| compound | space group | system | theory | result |
|---|---|---|---|---|
| wurtzite GaN | P63mc | Li on Ga's site next to Sc on Ga's site, charge 0, spin 1, about Cs symmetry | r2SCAN on HSE06 geometries | summed spin population Σρ(Ga) -0.05 electrons; summed spin population Σρ(Li) 0.05 electrons; summed spin population Σρ(N) 1.99 electrons; summed spin population Σρ(Sc) 0.01 electrons |
| zinc-blende GaP | F-43m | N on P's site next to a vacancy of Ga, charge -2, spin 1/2, about C1 symmetry | r2SCAN on HSE06 geometries | summed spin population Σρ(Ga) 0.10 electrons; summed spin population Σρ(N) 0.00 electrons; summed spin population Σρ(P) 0.90 electrons |
| β-Ga2O3 | C2/m | Pd on Ga's site, charge 0, spin 1/2, on the Ga site with 6 O at a mean 2.00 Å, about C1 symmetry | PBEsol on HSE06 geometries | summed spin population Σρ(Ga) 0.02 electrons; summed spin population Σρ(O) 0.42 electrons; summed spin population Σρ(Pd) 0.56 electrons |
| monoclinic ZrO2 | - | gallium-niobium pair (Ga_Zr–Nb_Zr), spin-1/2 center with charge -1 and roughly C1 symmetry | PBEsol on HSE06 geometries | summed spin population Σρ(Ga) 0.01 electrons; summed spin population Σρ(Nb) 0.65 electrons; summed spin population Σρ(O) 0.22 electrons; summed spin population Σρ(Zr) 0.12 electrons |